1. Zr₄N₃ in P1̄: vdW-DF3-opt1 DOS within ~0.4 eV of EF 0.387 states/eV per atom
2. AgBSe₂, neutral antisite Ag on the Se sublattice (AgSe) (3-fold site) in a sheet, 32-atom simulation cell: GGA-PBEsol (remark: doubtful) IP 4.4 eV
3. Al5NAs4 in Cm: GGA-PBEsol K0 83 GPa
4. Ba₂La₄Sb₃O₂ in I4/mmm, neutral vacant O site (VO), 33-atom simulation cell: r²SCAN average nearest-neighbor outward relaxation at the defect site 0.070 angstrom, largest host-atom relaxation distance 0.086 angstrom
5. Ba₆Mo₃WO₁₈ in R3: r²SCAN reciprocal of the direction-averaged inverse hole effective mass 5.292 m0, E_mix (ref. Ba₃W₂O₉ and Ba₃Mo₂O₉, both R3̄c) -0.597 meV/atom
6. Ca₃Mg₂In₂, film, in (001) orientation,, thickness: approx. 10 Å, indexing: ordered cell: r²SCAN WF 2.5 eV
7. SrPtAs in P-6m2, (11-20) surface, 6.4 Å film: r²SCAN specific surface energy 1.0 J/m2
8. La₃MoO₆ in R3̄, neutral vacant O site (VO) (next to 1 Mo), 40-atom simulation cell: HSE06 (remark: not the ground state) theoretical max. energy gap near EF 1.756 eV, theoretical occupied-unoccupied gap 1.756 eV, total spin magnetic moment of the cell 12 μ_B, largest atomic spin magnetic moment 2.043 μ_B
9. VW2Cr3 in P4/mmm: HISS DOS within ~0.2 eV of EF 0.498 states/eV per atom
10. LaAg₉Zn₃ in P1̄, neutral vacant Zn site (VZn) (next to 10 Ag), vs. pure elements, 26 atoms/cell: GGA-PBEsol formation enthalpy 1.1 eV
11. SrPd₄Si₄ (101) in I4/m, 8.0 Å thick film: r2SCAN+rVV10 (remark: doubtful: it includes the strain energy of another functional's geometry) specific surface energy 1.5 J/m2
12. Ca₂VO₃ in Immm, O-site N (N_O) (site 1 of 2), 1 of 24 replaced: AM05 (remark: doubtful: it includes the strain energy of another functional's geometry) substitution energy E_sub 2.9 eV
13. WMoSTe₂Se in Pm: DSH theoretical electronic band gap 1.4 eV
14. Ca₂MnO₄ (010) in Pbam, 4.6 Å thick film: r2SCAN+rVV10 magnetic moment per atom 0.4 μB/atom
15. ZnSnBiSb in Cc: GGA-PBEsol V/N 32 Å3/atom
16. MgAg₂SiTe₄ in I4̄2m: optB88-vdW formation enthalpy -0.2 eV/atom